DFT results

Within r2SCAN meta-GGA, Ta₄Co₅Si₃ (space group C2/m) is found to have a volumetric mass density of 12.09 g/cm3, a decomposition energy ΔEd (compound minus competing phases) of 54 meV per atom, a cohesive energy (E_coh) of 6.28 eV/atom and a D(EF) of 0.74 per eV per atom.
Within DFT (PBE), Cu₃TeS₃Cl (space group R3m) is found to have a formation energy from the elements of -0.23 eV/atom.
Within Boltzmann equation in r2SCAN, CdTe (temperature: 300) is found to have a r2SCAN BTE lattice thermal conductivity at room temperature, averaged over x, y and z of 6.09 W/m-K, a κ_lat along the lowest-conductivity axis (T = 300 K, BTE, r²SCAN) of 6.09 W/m-K, a ratio of maximum to minimum directional lattice thermal conductivity at room temperature from the Boltzmann transport equation with the r2SCAN functional of 1.00, a mean fractional phonon linewidth at room temperature from r²SCAN Boltzmann transport calculations of 2.7 % and a ratio of coherence conductivity κc to total lattice thermal conductivity κL at room temperature (BTE with the r2SCAN functional) of 2 %. When it is measured, the thermal conductivity is 0.06 W/(cm K) (zincblende).
UZrTa₂N₄ (space group P3̄m1) was studied in r2SCAN meta-GGA, where its volumetric mass density equals 13.16 g/cm3, its decomposition energy ΔEd (compound minus competing phases) equals 102 meV per atom, its cohesive energy (E_coh) equals 7.25 eV/atom and its D(EF) equals 0.36 per eV per atom.
EuMg₂Si₂ (space group P4/mmm) was studied in r2SCAN meta-GGA, where its K0 equals 58 GPa.
Within r2SCAN meta-GGA, Cs₂KCd₃P₃ (space group P4/nmm) is found to have a volumetric mass density of 4.73 g/cm3, a decomposition energy ΔEd (compound minus competing phases) of 1 meV per atom and a cohesive energy (E_coh) of 2.20 eV/atom.
Within r2SCAN meta-GGA, Sc₃Co₂NiC₃ (space group Cccm) is found to have a formation energy from the elements of -0.41 eV/atom.
Within r2SCAN+rVV10, In₂TeS (space group Cm) is found to have a volumetric mass density of 5.11 g/cm3 and a cohesive energy (E_coh) of 3.26 eV/atom.